Computed values

According to r2SCAN, yttrium cobalt palladium carbide (Y₂CoPdC) in P4/mmm (+2% biaxial strain in the (001) plane) has a unit-cell edge length a of 5.067 angstrom, a c-axis lattice parameter of 3.554 angstrom, a crystallographic density D_x of 6.464 g cm⁻³, a mean nearest-neighbor separation of 2.343 angstrom, a shortest Co nearest-neighbour distance of 1.777 angstrom and a distance from Co to its farthest first-shell neighbor of 1.777 angstrom.